Computed values

When Ta at the Mo position (Ta_Mo) (next to 6 S) in orthorhombic Mo3ReS6Se2 (Imm2, orthorhombic) (1 in 6) is calculated with r2SCAN+D3(BJ), the length of lattice vector a is 3.218 Å, the cell length b is 25.13 Å, the lattice constant c is 5.528 Å, the average nearest-neighbor distance at the 6-coordinate dopant site is 2.441 Å and the ΔV/V (per-atom volumes) is 0.192 %.
When tetragonal KGaTe2 (I-42d, tetragonal) is calculated with HSE06 (remark: doubtful: the cell is unstable against strain in DFT), the elastic tensor component C11 is 46.74 GPa, the elastic tensor component C12 is 17.59 GPa, the elastic tensor component C13 is 14.97 GPa, the elastic tensor component C33 is 16.19 GPa and the elastic tensor component C44 is 10.05 GPa.
When the (100) surface of Zr5NbC5 (C2/m) (9.8 Å film) is calculated with PBEsol, the work function Φ is 3.43 eV.
When neutral Au on the Pd site (Au_Pd) in tetragonal Pd2AuZn3 (P4/mmm, tetragonal) (24-atom cell, from the pure elements) is calculated with HSE06 (remark: doubtful: it includes the strain energy of another functional's geometry), the ΔEf is 1.04 eV.
When tetragonal BeAg2SnSe4 (I-4, tetragonal) is calculated with PET-OMat-S (machine-learned potential), the formation energy is -0.38 eV atom⁻¹.
We ran HSE06 on Nb6Mo2CoNi3Cu4 (Fmm2) and found that its computed E_gap is 0.00 eV.
When the (110) facet of tetragonal Gd2AgZn (P4/mmm, tetragonal) (5.1 Å film) is calculated with PBEsol, the mean nearest-neighbour (NN) spacing is 2.943 Å, the film thickness (nucleus to nucleus) is 2.661 Å and the minimum atomic pair distance r_min is 2.938 Å.
We ran SOGGA on the neutral Y vacancy (V_Y) in hexagonal Y3MnAl3Ge2 (P-62m, hexagonal) (27-atom cell) (remark: not the ground state) and found that its density of electronic states g(E) within roughly 0.4 eV on either side of the Fermi level is 0.514 states/eV per atom, its DOS spin polarization near EF is -43.41 % and its maximum site-projected spin moment is 2.866 μ_B.
When orthorhombic NbVMo2Pt8 (Fmmm, orthorhombic) is calculated with PBEsol, the R at 589 nm is 62.46 %, the n at 193 nm is 1.229 and the extinction coefficient κ (λ = 193 nm) is 2.211.
When the (11-20) facet of β-SrCN2 (5.9 Å film) is calculated with N12-SX, the computed E_gap is 2.92 eV.
When a freestanding sheet of monoclinic Mg2MnCl6 (C2/m, monoclinic) (1 layer) is calculated with r2SCAN+rVV10, the computed E_gap is 3.16 eV.
When the neutral Mg vacancy (V_Mg) (site 1 of 3) in trigonal Mg2ZrPt3 (P-3m1, trigonal) (36-atom cell) is calculated with HSE06, the density of electronic states g(E) within roughly 0.4 eV on either side of the Fermi level is 0.413 states/eV per atom.
We ran DD-RSH-CAM on neutral interstitial O (O_i) in orthorhombic BaO8Cl2 (Fddd, orthorhombic) (44-atom cell) and found that its computed maximum gap around the Fermi energy is 10.21 eV and its computed energy gap between occupied and unoccupied states is 10.21 eV.
We ran PET-MAD-S 1.6 (machine-learned potential) on the neutral N vacancy (V_N) (site 2 of 2) in monoclinic ScTi5N6 (C2/m, monoclinic) (36-atom cell, from the pure elements) and found that its ΔEf is 3.01 eV.
We ran r²SCAN on neutral Se on the Pb site (Se_Pb) in tetragonal ordered PbSe0.5Te0.5 (I4_1/amd, tetragonal) (32-atom cell) and found that its average outward breathing displacement of the defect's nearest neighbours is -0.015 Å and its maximum displacement of a host atom from its unrelaxed position is 0.255 Å.
When the (010) surface of Hf3Rh2CuGaAl2 (Amm2) (18.5 Å film) is calculated with HSE06 (remark: doubtful: it includes the strain energy of another functional's geometry), the surface energy is 2.33 J/m2.
When monoclinic AlBiS2 (P2/c, monoclinic) is calculated with r²SCAN, the volume per atom is 22.0 Å³/atom.
We ran HSE06 on the neutral S vacancy (V_S) (site 2 of 4) in monoclinic CaB2S4 (Cc, monoclinic) (42-atom cell) and found that its computed maximum gap around the Fermi energy is 3.352 eV and its computed energy gap between occupied and unoccupied states is 3.352 eV.
We ran r²SCAN on monoclinic TiAl3 (C2/m, monoclinic) and found that its length of lattice vector a is 5.035 Å, its cell length b is 2.909 Å and its lattice constant c is 9.114 Å.
When neutral Ag on the Cu site (Ag_Cu) in orthorhombic Ba4Ag3Cu (Pmm2, orthorhombic) (32-atom cell) is calculated with HSE06, the density of electronic states g(E) within roughly 0.4 eV on either side of the Fermi level is 0.626 states/eV per atom.
When Ir at the Al position (Ir_Al) in YAP (YAlO3) (1 in 8) is calculated with DD-PBE0, the computed maximum gap around the Fermi energy is 5.923 eV and the computed energy gap between occupied and unoccupied states is 5.923 eV.
When a neutral Ga vacancy in In5GaP5As (P3m1) (48-atom cell, from the pure elements) is calculated with r²SCAN, the ΔEf is 4.23 eV.
When the (100) facet of tetragonal Ag4Al5 (I4/mmm, tetragonal) (17.1 Å film) is calculated with LDA (remark: doubtful: it includes the strain energy of another functional's geometry), the surface energy is 1.07 J/m2.
When Li substituting for Nb in rhombohedral KNbO3 (R3m) (1 in 7) is calculated with HSE06, the computed maximum gap around the Fermi energy is 3.828 eV and the computed energy gap between occupied and unoccupied states is 0.000 eV.